DFT results

At the RPBE//r²SCAN+rVV10 level, the reaction C7H5O* + H2 → benzaldehyde + H* at a full inhibitor layer of benzaldehyde (bound by benzaldehyde → C7H5O* + ½ H2; 2.0 per nm²) on clean molybdenum (110) surface (A = 1.54 nm² per cell) (remark: r2SCAN+rVV10 missed its lab check on layers' densities and losses; a barrierless path may exist; the saddle covers only part of the step; the saddle may be that of another motion; the top comes before the co-reactant splits) shows an E_TS − E_IS, with the adsorbed state as initial state (IS) of 0.13 eV, an energy of the transition state with respect to the separated reactants of 0.24 eV and a largest barrier from a minimum on the path itself of 0.76 eV.

According to rev-vdW-DF2//r²SCAN+rVV10, the etch step (*O)3SiF + CF4(g) → (*O)2SiF2 + *OCF3 (CF4 breaking the Si-O back bond) on amorphous SiO2 slab terminated with OH at an areal density of 4.1 nm⁻² (at the Si atom initially bonded to one F (1.56 Å) and three O (1.61, 1.62, 1.63 Å), 1.63 Å bond cleaved, 1.45 nm² surface cell) (remark: r2SCAN+rVV10 missed its lab check on barriers; one patch of a glass that a learned potential made; one site of one small amorphous model; the surface is metastable, as it has a lower form) has an E(TS) − E(adsorbed reactants) of 2.88 eV, an energy of the transition state with respect to the infinitely separated reactants of 2.36 eV, a backward activation energy E_a,b of 4.00 eV and an E_a,overall (largest value of later-state energy minus earlier-state energy) of 2.88 eV.

According to HSE06-D3(BJ)//r²SCAN+rVV10, the reaction Si2H6(g) → Si2H5* + H* (dissociative adsorption) at the two atoms of the upper terrace's last dimer (bare Si and bare Si) on clean stepped Si(001)-2×1 with rebonded SB steps (A = 4.73 nm² per surface cell) (remark: r2SCAN+rVV10 missed its lab check on barriers; the steps were kept buckled, though a level form with spins is lower in some methods) has a surface reaction barrier from the adsorbed reactant, E_act of 0.34 eV, an E_TS − E(separated reactants) of -0.49 eV, a ΔE‡_rev of 2.06 eV and an overall kinetic barrier (largest cumulative energy climb between any state and a later one) of 0.34 eV.

According to RPBE//r²SCAN+rVV10, the reaction NH3(g) → NH2* + H* (dissociative adsorption; NH2 goes to the Ga atom and H to the N atom) at two top atoms that surface each other across a trough (bare Ga and bare N) on clean GaN(10-10) (1.32 nm² cell) (remark: r2SCAN+rVV10 missed its lab check on barriers) has a surface reaction barrier from the adsorbed reactant, E_act of 0.20 eV, an E_TS − E(separated reactants) of -0.84 eV and a ΔE‡_rev of 0.25 eV.

According to optB88-vdW//r²SCAN+rVV10, the reaction MoCl4* + H2 → MoHCl3* + HCl on wurtzite CoO(0001) with 5.7 bridging OH per nm² (a model of cobalt's native oxide), carrying the product of MoCl5 → MoCl4* + Cl* (A = 1.40 nm² per cell) (remark: not checked against measurements; a lower path may exist; a spin crossing wasn't calculated; the precursor's own reaction is doubtful; this method nearly closes the oxide's gap) has an E_TS − E_IS, with the adsorbed state as initial state (IS) of 0.87 eV and an energy of the transition state with respect to the separated reactants of 0.87 eV.

At the r²SCAN+rVV10 level, the reaction BH3(g) → BH2* + H* (dissociative adsorption) at the two atoms of one dimer (bare Si and bare Si) on clean Si(001)-2×1, with one Ga atom just under the site (2.36 nm² cell) (remark: this method missed its lab check on barriers) shows a surface reaction barrier from the adsorbed reactant, E_act of 0.11 eV, an E_TS − E(separated reactants) of -2.09 eV and a ΔE‡_rev of 0.02 eV.

At the r²SCAN+rVV10 level, the reaction O-H* + MoO2Br2 → O-MoOBr2(OH)* on β-Si3N4(0001) with 6.0 OH/nm² and 6.0 NH/nm² (A = 1.50 nm² per cell) (remark: this method missed its lab check on barriers; a lower path may exist; the slab has a lower form) shows an E_TS − E_IS, with the adsorbed state as initial state (IS) of 1.39 eV and an energy of the transition state with respect to the separated reactants of 0.57 eV.

At the RPBE//r²SCAN+rVV10 level, the reaction I* + H* → HI(g) (recombinative desorption) at the two atoms of one dimer (Si-I and Ge-H) on otherwise bare Si(001)-(2×1) (A = 2.36 nm² per surface cell) (remark: r2SCAN+rVV10 missed its lab check on barriers; no saddle was found) shows an E_act of 1.86 eV.

At the RPBE//r²SCAN+rVV10 level, the ligand transfer F* + Hhfac → hfac* + HF, which hands hfac to the added Hf atom (originally bonded to 6 F) on HfF4(100) with a single extra HfF4 formula unit (surface area of 1.52 nm² per cell) (remark: r2SCAN+rVV10 missed its lab check on barriers; a lower path may exist) shows a forward activation barrier starting from the adsorbed reactant of 0.96 eV, an E_TS − E_separated reactants of 0.95 eV and a reverse barrier from the adsorbed products of -0.25 eV.

At the rev-vdW-DF2//r²SCAN+rVV10 level, the reaction MoCl5 → MoCl4* + Cl* at a full inhibitor layer of acetylacetone (enol) (bound by Hacac → C5H7O2* + H*; 2.6 per nm²) on bare C54-TiSi2(001) (1.57 nm² cell) (remark: not checked against measurements; an unconfirmed saddle; its electronic state is in doubt; the adsorbed precursor is ionized, so this holds only at about one per cell; the inhibitors move aside, over an unknown barrier; the slab has a lower form) shows an E_TS − E_IS, with the adsorbed state as initial state (IS) of -0.10 eV.

According to ωB97M-V//r²SCAN+rVV10, the reaction O-H* + Ru(EtCp)(dmpd) → O-Ru(dmpd)* + EtCpH (Ru(EtCp)(dmpd) = (2,4-dimethylpentadienyl)(ethylcyclopentadienyl)ruthenium) on amorphous Al2O3 with 7.2 OH per nm² (1.11 nm² cell) (remark: r2SCAN+rVV10 missed its lab check on barriers; crowded by its periodic images; one patch of a glass that a learned potential made; the slab has a lower form) has an E_TS − E_IS, with the adsorbed state as initial state (IS) of 2.28 eV and an energy of the transition state with respect to the separated reactants of 0.94 eV.

According to r²SCAN+rVV10, the reaction Ge-H* + SiMe3(NMe2) → Ge-NMe2* + SiHMe3 (SiMe3(NMe2) = (dimethylamino)trimethylsilane) on Ge(100)-(2×1):H with one H per dimer atom (A = 1.28 nm² per cell) (remark: this method missed its lab check on barriers) has an E_TS − E_IS, with the adsorbed state as initial state (IS) of 1.53 eV and an energy of the transition state with respect to the separated reactants of 1.07 eV.

According to r²SCAN+rVV10, the ligand transfer F* + BCl3 → Cl* + BFCl2, which hands Cl to the added Al atom (originally bonded to 5 F; already with 2 Cl in place of as many F) on α-AlF3(01-12) with an added AlF3 monomer (surface area of 1.92 nm² per cell) (remark: this method missed its lab check on barriers; a higher saddle may lie on the way; the barrier may be largely the molecule's release from another site) has a forward activation barrier starting from the adsorbed reactant of 1.58 eV, an E_TS − E_separated reactants of 0.47 eV and a largest cumulative energy rise from any state to a later one on the reaction and desorption pathway of 1.58 eV.

At the RPBE//r²SCAN+rVV10 level, the reaction O-H* + TiCl4 → O-TiCl3* + HCl on TiN(111) capped by 1 ML O in the next-layer N positions, with one in three O bearing H (A = 0.93 nm² per cell) (remark: r2SCAN+rVV10 missed its lab check on barriers; a structure isn't fully relaxed) shows an E_TS − E_IS, with the adsorbed state as initial state (IS) of 0.38 eV and an energy of the transition state with respect to the separated reactants of 0.98 eV.

At the r²SCAN+rVV10 level, the reaction AlCl3 → AlCl2* + Cl* (dissociative adsorption) on adsorbate-free Rh(111) (A = 0.99 nm² per surface cell) (remark: this method missed its lab check on barriers; r2SCAN+rVV10's magnetism here may be an artefact) shows a surface reaction barrier from the adsorbed reactant, E_act of 0.09 eV, an E_TS − E(separated reactants) of -2.41 eV and a ΔE‡_rev of 0.19 eV.

At the rev-vdW-DF2 on r²SCAN+rVV10 geometries level, the reaction Mg-O + H2O → Mg-OH + H-O of one molecule with one Mg-O bond in amorphous MgSiO3 (at the bond with the lowest transition state found) (remark: barely checked against measurements; a learned potential made the glass; probably about 0.2 eV too low, to judge by coupled cluster on molecules; the search is unsure in glasses with a metal; the molecule may have easier ways to react; the attacked bond doesn't fully break; includes the molecule's move from another atom, where it may react more easily) shows an activation energy relative to the molecule's lowest-energy state next to the bond of 0.50 eV.

At the RPBE//r²SCAN+rVV10 level, the reaction aniline → NHPh* + H* (by N-H scission, with the H going to the surface's O) on W(110) with a (2×1) array of threefold-coordinated O adatoms at a coverage of 0.5 ML (A = 1.13 nm² per cell) (remark: r2SCAN+rVV10 missed its lab check on barriers) shows an E_TS − E_IS, with the adsorbed state as initial state (IS) of 1.03 eV and an energy of the transition state with respect to the separated reactants of 1.09 eV.

According to rev-vdW-DF2//r²SCAN+rVV10, the reaction SiH2Cl2(g) → SiHCl2* + H* (dissociative adsorption; SiHCl2 goes to the P atom and H to the Si atom) at the two atoms of one dimer (bare Si and bare P) on clean Si(001)-(2×1) (A = 2.36 nm² per surface cell) (remark: r2SCAN+rVV10 missed its lab check on barriers; a lower path may exist) has a surface reaction barrier from the adsorbed reactant, E_act of 0.55 eV, an E_TS − E(separated reactants) of 0.08 eV, a ΔE‡_rev of 1.56 eV and an overall kinetic barrier (largest cumulative energy climb between any state and a later one) of 0.55 eV.

According to ωB97M-V//r²SCAN+rVV10, the reaction C2H5* + H* → C2H6(g) (recombinative desorption) at two bonded surface atoms (Al-C2H5 and N-H) on otherwise clean AlN(10-10) (1.23 nm² cell) (remark: r2SCAN+rVV10 missed its lab check on barriers) has an E_act of 2.07 eV and a reverse barrier from the adsorbed products of 0.93 eV.

At the r²SCAN+rVV10 level, the reaction O-H* + HfCl4 → O-HfCl3* + HCl (first ligand exchange) on OH-covered bixbyite Y2O3(111), bridging OH site density 3.1 per nm² (A = 1.94 nm² per surface cell) (remark: this method missed its lab check on barriers; a barrierless path may exist; a lower path may exist; the saddle may be that of another motion) shows a surface reaction barrier from the adsorbed reactant, E_act of 1.60 eV and an E_TS − E(separated reactants) of -2.05 eV.

According to HSE06-D3(BJ)//r²SCAN+rVV10, the reaction C2H5* → H* + C2H4(g) (β-hydride elimination; the group's β H atom goes to a surface As atom that is bonded to its site) at two bonded surface atoms (Ga-C2H5 and bare As) on otherwise clean (110)-oriented GaAs surface (A = 1.35 nm² per surface cell) (remark: not checked against measurements) has an E_act of 1.52 eV, a reverse barrier from the adsorbed products of 0.49 eV and a max(E_j − E_i) over all states i and later states j of the reaction path, including the desorbed state of 1.60 eV.

At the rev-vdW-DF2//r²SCAN+rVV10 level, the reaction SiHCl3(g) → SiHCl2* + Cl* (dissociative adsorption; SiHCl2 goes to the C atom and Cl to the Si atom) at two bonded surface atoms (bare Si and bare C) on otherwise H-covered 4H-SiC(11-20) (1.07 nm² cell) (remark: r2SCAN+rVV10 missed its lab check on barriers) shows a surface reaction barrier from the adsorbed reactant, E_act of 0.08 eV, an E_TS − E(separated reactants) of -0.40 eV, a ΔE‡_rev of 1.86 eV and an overall kinetic barrier (largest cumulative energy climb between any state and a later one) of 0.08 eV.

According to HSE06-D3(BJ)//r²SCAN+rVV10, the reaction Ru(EtCp)* + H2 → RuH* + EtCpH on amorphous TiO2 surface with 4.1 OH groups per nm² after bis(ethylcyclopentadienyl)ruthenium reacts with O-H* to form O-Ru(EtCp)* and release ethylcyclopentadiene (A = 1.46 nm² per cell) (remark: not checked against measurements; a lower path may exist; includes a rearrangement of the surface; one patch of a glass that a learned potential made; the adsorbed molecule has a nearly broken bond; the saddle may be that of another motion) has an E_TS − E_IS, with the adsorbed state as initial state (IS) of 4.09 eV.

At the rev-vdW-DF2 on r²SCAN+rVV10 geometries level, the reaction Ta-O + NH3 → Ta-NH2 + H-O of one molecule with one Ta-O bond in vitreous Ta2O5 (bond with min. E_TS among those tested) (remark: barely checked against measurements; a learned potential made the glass; probably about 0.2 eV too low, to judge by coupled cluster on molecules; the search is unsure in glasses with a metal; the attacked bond doesn't fully break; a higher saddle may lie on the way) shows an activation energy relative to the molecule's lowest-energy state next to the bond of 0.68 eV.